Simulation summary

Q: What does HISS give for an O vacancy with added 2 H near the interface of orthorhombic Hf0.5Zr0.5O2(100) on amorphous SiO2 (1.9 Å into the amorphous SiO2 from interface 1) (remark: one site in one model; shallow levels aren't counted; the passivant doesn't stay bonded at the defect; the defect moves or rebonds away from this site)?
A: The q_stable at EF = E_VBM of orthorhombic Hf0.5Zr0.5O2 is 4 e and the most stable charge state for EF at the conduction band minimum of orthorhombic Hf0.5Zr0.5O2 is -2 e.